1. Cd4Te3S (Pmn21), Cd vacancy, site 4b at 0.23 0.68 0.0: r2SCAN+rVV10 with HSE06 band edges (remark: further charges may be stable) emission width at 300 K (electron capture at charge -1) 0.35 eV
2. Hf3GeO8 (P-43m), interstitial H: r2SCAN with HSE06 band edges transition level above valence band (+1/-1) 4.23 eV, transition level below conduction band (+1/-1) 1.88 eV
3. LaZnSbO (P4/nmm), Te atom occupying a Sb lattice site: r2SCAN with HSE06 band edges transition level above valence band (+1/0) 0.58 eV, transition level below conduction band (+1/0) 0.00 eV
4. tetragonal yttrium oxyfluoride (P4/nmm), O-site vacancy: HSE06 (remark: further charges may be stable) transition level above valence band (-1/-2) 6.19 eV, transition level below conduction band (-1/-2) 0.44 eV
5. LaV3O9 (P21/m), La migration by the interstitial mechanism, charge: 3, path: the easiest that leads in all three directions: r2SCAN on a learned potential's paths migration barrier in all three directions 2.47 eV
6. (011) yttrium scandate surface (Ibca), terminated by Y2Sc2O6 over O, from the bulk band edges: r2SCAN ionization potential 5.2 eV
7. (103) niobium dioxide surface (I41/amd), terminated by NbO over O: r2SCAN outer atoms move out from slab middle (O) 0.37 Å, outer atoms move out from slab middle (Nb) -0.14 Å
8. (010) Cs2Mn3Te4 surface (Ibam), terminated by Mn over CsTe2: r2SCAN+rVV10 filled surface states above valence top 0.74 eV, tensile surface stress averaged over directions 0.0 N/m
9. (021) SrNiRuO6 surface (C2), terminated by 2 O over Ru, from the bulk band edges: r2SCAN+U ionization potential 5.7 eV
10. (100) Ru2Si surface (C2/m), terminated by Ru over Si: r2SCAN tensile surface stress averaged over directions 3.1 N/m
11. (001) MnRh5Al4 surface (P4/mmm), terminated by Mn over Rh: r2SCAN work function 3.0 eV
12. AgCuHgGeS4 (I-4), F atom occupying a S lattice site: HSE06 transition level above valence band (+1/0) 1.04 eV, transition level below conduction band (+1/0) 0.00 eV